Simulation summary

Within scalar-relativistic r²SCAN, an isolated Mn⁰–Tl⁰ atom pair (lowest electronic state found) is found to have a ΔE from the lowest to the next-lowest electronic configuration found at R = 0.3 Å of 0.12 eV, a ΔE from the lowest to the next-lowest electronic configuration found at R = 0.5 Å of 0.58 eV, a ΔE from the lowest to the next-lowest electronic configuration found at R = 0.6 Å of 0.77 eV, a ΔE from the lowest to the next-lowest electronic configuration found at R = 0.7 Å of 0.78 eV, a ΔE from the lowest to the next-lowest electronic configuration found at R = 0.8 Å of 0.86 eV and a ΔE from the lowest to the next-lowest electronic configuration found at R = 0.9 Å of 0.71 eV.

Within scalar-relativistic r²SCAN, an isolated O⁰–Mn⁰ atom pair (lowest electronic state found) is found to have a ΔE from the lowest to the next-lowest electronic configuration found at R = 0.4 Å of 0.05 eV, a ΔE from the lowest to the next-lowest electronic configuration found at R = 0.45 Å of 0.03 eV, a ΔE from the lowest to the next-lowest electronic configuration found at R = 0.5 Å of 0.88 eV, a ΔE from the lowest to the next-lowest electronic configuration found at R = 0.6 Å of 0.80 eV, a ΔE from the lowest to the next-lowest electronic configuration found at R = 0.7 Å of 0.92 eV and a ΔE from the lowest to the next-lowest electronic configuration found at R = 0.9 Å of 0.77 eV.

Within scalar-relativistic r²SCAN, an isolated pair of neutral O and Pb atoms (lowest electronic state found) is found to have a ΔE from the lowest to the next-lowest electronic configuration found at R = 0.2 Å of 0.59 eV, a ΔE from the lowest to the next-lowest electronic configuration found at R = 0.25 Å of 0.55 eV, a ΔE from the lowest to the next-lowest electronic configuration found at R = 0.3 Å of 0.40 eV, a ΔE from the lowest to the next-lowest electronic configuration found at R = 0.35 Å of 0.04 eV, a ΔE from the lowest to the next-lowest electronic configuration found at R = 0.6 Å of 0.27 eV and a ΔE from the lowest to the next-lowest electronic configuration found at R = 0.7 Å of 0.83 eV.

a pair of neutral Be atoms in vacuum (lowest electronic state found) was studied in scalar-relativistic r²SCAN, where its ΔE from the lowest to the next-lowest electronic configuration found at R = 0.5 Å equals 0.94 eV, its ΔE from the lowest to the next-lowest electronic configuration found at R = 0.6 Å equals 0.76 eV, its ΔE from the lowest to the next-lowest electronic configuration found at R = 0.7 Å equals 0.78 eV, its ΔE from the lowest to the next-lowest electronic configuration found at R = 0.8 Å equals 0.98 eV, its ΔE from the lowest to the next-lowest electronic configuration found at R = 1.2 Å equals 0.99 eV and its ΔE from the lowest to the next-lowest electronic configuration found at R = 1.3 Å equals 0.44 eV.

Within scalar-relativistic r²SCAN, an isolated Fe⁰–Bi⁰ atom pair (lowest electronic state found) is found to have a ΔE from the lowest to the next-lowest electronic configuration found at R = 1.2 Å of 0.27 eV, a ΔE from the lowest to the next-lowest electronic configuration found at R = 1.3 Å of 0.09 eV, a ΔE from the lowest to the next-lowest electronic configuration found at R = 1.4 Å of 0.07 eV, a ΔE from the lowest to the next-lowest electronic configuration found at R = 1.5 Å of 0.04 eV, a ΔE from the lowest to the next-lowest electronic configuration found at R = 1.6 Å of 0.38 eV and a ΔE from the lowest to the next-lowest electronic configuration found at R = 1.8 Å of 0.08 eV.

an isolated H⁰–Al⁰ atom pair (lowest electronic state found) was studied in scalar-relativistic r²SCAN, where its ΔE from the lowest to the next-lowest electronic configuration found at R = 0.25 Å equals 0.70 eV, its ΔE from the lowest to the next-lowest electronic configuration found at R = 0.3 Å equals 0.65 eV, its ΔE from the lowest to the next-lowest electronic configuration found at R = 0.35 Å equals 0.67 eV, its ΔE from the lowest to the next-lowest electronic configuration found at R = 0.4 Å equals 0.77 eV, its ΔE from the lowest to the next-lowest electronic configuration found at R = 0.45 Å equals 0.58 eV and its ΔE from the lowest to the next-lowest electronic configuration found at R = 0.5 Å equals 0.34 eV.

Within scalar-relativistic r²SCAN, an isolated Rb⁰–Re⁰ atom pair (lowest electronic state found) is found to have a ΔE from the lowest to the next-lowest electronic configuration found at R = 2.6 Å of 0.35 eV, a ΔE from the lowest to the next-lowest electronic configuration found at R = 2.8 Å of 0.25 eV and a ΔE from the lowest to the next-lowest electronic configuration found at R = 3 Å of 0.18 eV.

Within scalar-relativistic r²SCAN, an isolated Ar⁰–Pb⁰ atom pair (lowest electronic state found) is found to have a ΔE from the lowest to the next-lowest electronic configuration found at R = 0.45 Å of 0.50 eV, a ΔE from the lowest to the next-lowest electronic configuration found at R = 0.5 Å of 0.37 eV, a ΔE from the lowest to the next-lowest electronic configuration found at R = 0.6 Å of 0.22 eV, a ΔE from the lowest to the next-lowest electronic configuration found at R = 0.7 Å of 0.83 eV, a ΔE from the lowest to the next-lowest electronic configuration found at R = 2.8 Å of 0.80 eV and a ΔE from the lowest to the next-lowest electronic configuration found at R = 3 Å of 0.53 eV.